Calculated properties

Compound & Space group & System & Functional & Remark & Result \\
\hline
monoclinic CaGeMgSi₂ & #6 & - & DFT (PBEsol) & - & highest zone-centre vibration of the computed cell 394.7 cm⁻¹; energy of mixing from CaMgSi3 and CaMgGe3 in the Pmn21 structure 12.20 meV/atom \\
SrAuSi2P3 & P21/m & - & HSE06 hybrid DFT & - & highest zone-centre vibration of the computed cell 526.0 cm⁻¹ \\
rhombohedral C₄CuGaN₃P & #160 & - & r2SCAN meta-GGA & - & highest zone-centre vibration of the computed cell 2284 cm⁻¹ \\
MgNiO2 & Pmmm & -3% uniaxial strain along [001] & r2SCAN meta-GGA & - & highest zone-centre vibration of the computed cell 601.0 cm⁻¹; largest spin moment on one atom 1.569 μB; energy relative to the unstrained cell 9.124 meV/atom; uniaxial stress, positive in tension -11.30 GPa \\
orthorhombic NiO & #63 & - & MACE-MPA-0 (machine-learned potential) & - & highest zone-centre vibration of the computed cell 545.6 cm⁻¹ \\
Mg2Au4Se3S5 & P1 & - & HSE06 hybrid DFT & - & highest zone-centre vibration of the computed cell 367.7 cm⁻¹; energy of mixing from MgAu2Se4 and MgAu2S4 in the I41/a structure 4.089 meV/atom \\
monoclinic SiTe₂ & #15 & - & r2SCAN+D3(BJ) & - & highest zone-centre vibration of the computed cell 413.4 cm⁻¹ \\
orthorhombic KNa₂S₂SbSe₂ & #42 & - & r2SCAN+D3(BJ)-ATM & - & highest zone-centre vibration of the computed cell 382.9 cm⁻¹ \\
pyrite-type TiO2 & Pa-3 & - & PET-MAD-S 1.6 (machine-learned potential) & - & highest zone-centre vibration of the computed cell 683.7 cm⁻¹ \\
monoclinic As₂Cd₂O₇ & #15 & - & HSE06 hybrid DFT & doubtful & highest zone-centre vibration of the computed cell 981.0 cm⁻¹ \\
monoclinic AgKO₂ & #15 & - & DFT-LDA & - & highest zone-centre vibration of the computed cell 601.9 cm⁻¹ \\
monoclinic OS₃Si₂ & #5 & - & DFT (PBEsol) & - & highest zone-centre vibration of the computed cell 936.5 cm⁻¹; energy of mixing from SiS2 and SiO2 in the I-42d structure 66.46 meV/atom \\
monoclinic CdHgMgTe₄Zn & #6 & - & HSE06 hybrid DFT & - & highest zone-centre vibration of the computed cell 249.3 cm⁻¹; energy of mixing from MgCd2ZnTe4 and MgHg2ZnTe4 in the Pmm2 structure 0.330 meV/atom \\
trigonal AsP₃ & #164 & - & optPBE-vdW & - & highest zone-centre vibration of the computed cell 472.5 cm⁻¹; energy of mixing from P and As in the P-3m1 structure 16.75 meV/atom \\
cubic KLi₃O₂ & #224 & - & DFT-LDA & - & highest zone-centre vibration of the computed cell 570.4 cm⁻¹ \\
triclinic Al₂GaIn₅O₁₂ & #1 & - & r2SCAN meta-GGA & - & highest zone-centre vibration of the computed cell 714.3 cm⁻¹; energy of mixing from In3AlO6 and Ga3AlO6 in the R-3 structure 15.29 meV/atom \\